r²SCAN+D3(BJ) gives ZnN₂F₂ in C2/m (at 1 GPa) an average volume per atom of 13.2 Å³/atom. r²SCAN+D3(BJ)-ATM predicts that Y2ZnGeO6 in R3 has an average volume per atom of 11.2 Å³/atom. DFT-r2SCAN gives In₂BAlSb₄ in Pm an average volume per atom of 29.2 Å³/atom. rVV10 predicts that CdPSeO₂ in C2/m has an average volume per atom of 18.9 Å³/atom.